Calculated properties

[PBEsol on HSE06 geometries] corundum (Al2O3), V(O)–Ge(Al) pair, charge 0, spin 1/2, about C1 symmetry, nucleus: Al with 5 O at 1.85 to 1.97 Å, 2.91 Å from the atom with the most spin (remark: the sign means little, as η is near 1): ²⁷Al quadrupolar coupling constant = 2.39 MHz
[DD-PBE0 on HSE06 geometries] wurtzite AlN in P63mc, interstitial N, charge +2, spin 1/2, about C1 symmetry, nucleus: Al with 4 N at 1.82 to 1.99 Å, 2.54 Å from the atom with the most spin: ²⁷Al quadrupolar coupling constant = 21.1 MHz, net spin within the atom's Voronoi cell = 0.021 electrons